Computed values

[DFT-HSE06] CsSbO3 (R-3): calculated least direct gap = 4.48 eV, calculated band gap with spin-orbit coupling = 4.26 eV, density = 4.55 g/cm³, energy above competing phases = -20 meV/atom
[DFT-HSE06] NaAgPa2N4 (P-3m1): calculated least direct gap = 3.08 eV, calculated band gap with spin-orbit coupling = 2.70 eV, density = 8.30 g/cm³, energy above competing phases = 90 meV/atom